Computed values

r2SCAN+rVV10 gives a-LaHfPbOx (La:Hf:Pb = 50:40:10) (remark: a learned potential made the glass) a harmonic lattice specific heat CV at 500 K of 0.325 J g⁻¹ K⁻¹ and a harmonic lattice specific heat CV at 600 K of 0.332 J g⁻¹ K⁻¹.